First-principles data

| compound | space group | functional | remark | enthalpy of formation [eV/atom] |
|---|---|---|---|---|
| InAl₃P₂Sb₂ | R3m, #160 | PET-OMat-S (machine-learned potential) | - | -0.26 |
| Ti₄InAl | P6̄m2, #187 | rev-vdW-DF2 | doubtful: it includes the strain energy of another functional's geometry | -0.20 |
| Y2IrNi3 | R-3m | hybrid DFT (HSE06) | doubtful: it includes the strain energy of another functional's geometry | -0.51 |
| HgBeZn₂S₄ | R3m, #160 | DFT-PBEsol | - | -0.65 |
| Co3Pt6Cu2Ni | C2/m | hybrid DFT (HSE06) | - | -0.32 |
| TiCoCuIn | F4̄3m, #216 | LAK | - | 0.01 |
| Cd₃SSe₂ | I4̄m2, #119 | LAK | doubtful: it includes the strain energy of another functional's geometry | -0.85 |
| La₆Sb₂BiAs₃ | C2, #5 | hybrid DFT (HSE06) | - | -1.61 |
| Cs₂SrPb₂Se₂S₂ | C2/m, #12 | DFT (r2SCAN) | - | -1.31 |
| CrFeCoSn | F4̄3m, #216 | DFT (r2SCAN) | doubtful | 0.18 |
| CoGaS | Pmn2₁, #31 | DFT-PBEsol | - | -0.44 |
| Ge₇C | Cm, #8 | SevenNet-0 (machine-learned potential) | doubtful: it relaxed to a cell whose proportions differ from the given one's by over 8% | 0.26 |
| In₄AlP₂Sb₃ | R3m, #160 | BEEF-vdW | - | -0.13 |
| Mo₃Al | Immm, #71 | SG4 | - | -0.09 |
| Zr₂Zn₃Al | Pmm2, #25 | SG4 | - | -0.39 |
| Zr₄Ag₄Al₃Ga | Imm2, #44 | hybrid DFT (HSE06) | - | -0.33 |
| Cs₂Ca₂AsBi | P4mm, #99 | PET-OMAD-S (machine-learned potential) | - | -0.81 |
| LaTiPt₂Ge₂ | P3̄m1, #164 | rev-vdW-DF2 | - | -0.97 |
| CaSn2 | P-3m1 | PET-OMat-S (machine-learned potential) | - | -0.42 |
| Ba₂PdSe | R3̄m, #166 | DFT (r2SCAN) | - | -1.39 |
| B2CO | I-42d | SevenNet-l3i5 (machine-learned potential) | - | -0.86 |
| Co₂SiGe₂ | P3̄m1, #164 | BLYP | - | 0.06 |
| Ti3Ru | Fm-3m | DFT-PBEsol | - | -0.29 |
| ScYInGa | P4mm, #99 | MACE-MPA-0 (machine-learned potential) | - | -0.52 |